Simulation summary

1. (0001)-cut slab of B4 (wurtzite, P63mc) GaN with 3 cationic layers and vacuum on both sides, 2×2 in-plane supercell, A = 35 Å², 3 OH⁻ added to the positive termination and an equal number of H⁺ to the negative one: r2SCAN+rVV10 (remark: not checked against measurements) surface stress f_xx (x along the 6.37 Å cell edge, tensile > 0) 1.34 N/m, surface stress perpendicular to the 6.37 Å cell edge (tensile positive) -0.39 N/m, shear surface stress abs(f_12) (axis 1 along the 6.37 Å lattice vector) 0.07 N/m